Calculated properties

Ca3MgO4 in Cmmm by r²SCAN => nearest-neighbour Mg–O distance 2.26 angstrom, nearest-neighbour Ca–O distance 2.33 angstrom
Li3NbO4 in Pmn21, holes by HSE06 + spin-orbit coupling (remark: The holes are so heavy that they may hop rather than move in bands, which the calculation assumes) => highest power factor normalised by the relaxation time at 300 K 18 ×10¹⁰ W/(m K² s), highest power factor normalised by the relaxation time at 600 K 25 ×10¹⁰ W/(m K² s), highest power factor normalised by the relaxation time at 900 K 27 ×10¹⁰ W/(m K² s)